First-principles data

CHGNet 0.3.0 (machine-learned potential) predicts that ScTaPb$_2$Ge$_2$ (C2) has a volume of 22 Å³ per atom. PBEsol gives Sr$_2$Pd$_4$As$_2$SbP (P4mm) (+1.6% biaxial strain parallel to (100)) a volume of 21 Å³ per atom.